crystal; symmetry; case; method; remark; result
amorphous InGaZnO4 with a low mass density of 5.24 g cm⁻³; -; "O atom (bonded to 1 In, 1 Ga and 1 Zn; 3.63 Å from the defect) at an O vacancy (charge +2; the missing O was bonded to 1 Ga and 3 Zn; nearest metals Zn at 1.8 Å, Ga at 2.0 Å, Zn at 2.8 Å, Zn at 2.8 Å and In at 3.5 Å)"; r2SCAN; "such values missed their lab check; a learned potential made the glass; includes a lasting rearrangement of the glass"; "¹⁷O quadrupolar coupling constant C_Q 4.98 MHz; asymmetry ηQ of the quadrupole coupling tensor 0.10"
gas-phase dissociation TiCp2Cl⁻ → TiCpCl⁻ + Cp; -; -; ωB97M-V//ωB97X-D3(BJ); "not checked against measurements; a ground state's spin is unsure"; ΔE_diss(0 K) 3.94 eV
hcp Ru; P63/mmc; In on Ru's site; r2SCAN; the same calculation in PBEsol missed its lab check; "minimum principal component of the elastic dipole tensor (positive = expansive) 10.5 eV; P2, elastic dipole tensor eigenvalue with P1 ≤ P2 ≤ P3 (positive for expansion) 10.5 eV; largest principal value of the elastic dipole tensor (positive for lattice expansion) 16.2 eV"
5-atom Mo cluster on hydroxylated monoclinic HfO2(-111), with 2.3 terminal OH and 2.3 bridging OH per nm²; -; prior to any reaction with the substrate; r2SCAN+rVV10; "this method missed its lab check; rests on an intact structure that is metastable against reacting with the surface; the flat form isn't level"; energy of the heaped or upright form less the flat-lying form -1.23 eV
HfO2 + 6.25 at.% La + 6.25 at.% Ta (cation basis), orthorhombic Pbca, antipolar; -; fully relaxed, single Hf28La2Ta2O64 SQS; HSE06 on r2SCAN+rVV10 geometries; not checked against measurements; theoretical E_gap (counting any defect levels) 5.23 eV
SiO2; P3_121; alpha-quartz form, pure shear stress on (11-20) along [0001], cell otherwise relaxed; r2SCAN; the indices depend on the axes' setting, which may be turned 180° about c from the usual one; "d_min(Si–O) at peak stress (neighbor pairs of the unstrained lattice) 1.6 angstrom; d_max(Si–O) at peak stress over pairs that are neighbors at zero strain 1.62 angstrom"
W (110) surface, no adsorbates; -; etch step NF3(g) → F (on 1 W) + NF2 (on 1 W) (NF3 breaking its N-F bond), 1.13 nm² surface cell; transition-state theory on rev-vdW-DF2//r2SCAN+rVV10; not checked against measurements; log10 r (r in s⁻¹ per free site) from the gas phase at 1 Torr, 600 °C 4.5
Ag–Sb pair (neutral atoms, isolated); -; spin-polarized (unrestricted), lowest state found; scalar-relativistic r2SCAN; -; "net number of unpaired electrons at 0.35 Å 2; net number of unpaired electrons at 0.4 Å 2; net number of unpaired electrons at 0.45 Å 2; net number of unpaired electrons at 0.6 Å 0.00; net number of unpaired electrons at 0.7 Å 0.00; net number of unpaired electrons at 0.8 Å 0.00"
a 4-atom Mo cluster on hydroxylated α-Al2O3(0001), with 15.3 bridging OH per nm²; -; lowest form found, unreacted with the surface; PBEsol; the same calculation in r2SCAN+rVV10 missed its lab check; "energy per metal atom referenced to the bulk phase of the metal 3.55 eV; energy released per atom on forming the adsorbed cluster from free gas-phase atoms (positive if exothermic) 3.57 eV; energy required to break up into separate 2- and 2-atom clusters on the surface 2.63 eV"
wurtzite-structure GaN; -; under no external stress; r2SCAN+rVV10; -; "density 6.149 g/cm³; ω_eff,⊥ of the polar phonons (⊥ c) 557 cm-1; effective IR-active phonon frequency for E ∥ c 534 cm-1"
Si(100)-(2×1), with one OH and one H on each dimer, and every OH on the same side of the row; -; "S atom (in F4S, which has no bond to the surface; bonded to 4 F) of reacted SF6 (split into F4S (with no bond to the surface) and 2 × F (on Si)), coverage 0.85 per nm²"; r2SCAN ΔSCF on r2SCAN+rVV10 geometries; "not checked against measurements; other products may be lower; less sure, as electrons probably drifted into a level that the hole pulls down; a charge-transfer final state, so the main line may lie higher"; "S 2p3/2 XPS peak shift in binding energy, referenced to S with 6 bonded F neighbours in SF6 vapour -6.43 eV; S 2p3/2 core-level shift minus its initial-state part, relative to S bonded to 6 F in gas-phase SF6 -2.75 eV"
amorphous In-Ga mixed oxide with a molar In-to-Ga ratio of 3:1; -; "O atom (bonded to 2 In and 1 Ga; to 3 In and 1 Ga without the defect; 3.71 Å from the defect) at interstitial H (charge -1; as a hydroxyl; nearest metals In at 2.5 Å, In at 2.7 Å, In at 2.7 Å, In at 2.7 Å and In at 2.8 Å)"; r2SCAN; "not checked against measurements; a learned potential made the glass; it may ionize in a larger cell; metals trap two of the electrons, and in HSE06 such forms are almost never as stable as charge +1; without the cell's charged background, about 0.2 eV higher per unit of positive charge; with the core hole its sign may differ"; "O 1s BE shift (initial state only) vs. mean O BE of the defect-free film -0.16 eV; O 1s binding energy shift without final-state effects, relative to the same atom in the absence of the defect 0.00 eV"
HfN; Fm-3m; fully relaxed (001)[110] shear deformation; PBEsol; -; true stress in shear at 35% strain 28.8 GPa
N-doped Σ11(113)[1-10] symmetric tilt grain boundary in bcc Mo; -; interstitial impurity, 1.01 impurity atoms per nm²; PBEsol + Landauer transport; "the same calculation in r2SCAN missed its lab check on pure metals' clean boundaries; may not be converged"; "excess specific resistance relative to the clean boundary -0.026 fΩ m²; RA product 0.791 fΩ m²; mean electron reflectance 49.9 %; conductance per area from the Landauer formula 0.6312 ×10¹⁵ S/m²"
HF attack on cluster-modeled low-k organosilicate (SiF3-CH3) in water with Si-C bond rupture; -; no further explicit waters, etchant at 1 mol/L, direct path with no adduct; ωB97M-V/SMD//B3LYP-D4; this method missed its lab check; "relative electronic energy of the pre-reactive complex (separated reactants set to zero) -7.1 kJ/mol; electronic energy of the transition state relative to the separated reactants (Si-F forms, Si-C breaks and H transfer) 139.4 kJ/mol; electronic energy change from the isolated reactants to the product complex -100.6 kJ/mol"
zinc-blende GaAs; F-43m; V_Ga, total magnetic moment 3 μB for q = 0 and 2 μB for q = -1; HISS; "the spin is unsure; from an extrapolated curve; such barriers missed their lab check, and real ones can be far lower"; "classical thermal barrier for electron capture from the 1D configuration-coordinate model, starting charge state 0 0.81 eV; classical barrier to hole trapping by the defect in charge state -1, from configuration-coordinate curves 0.04 eV"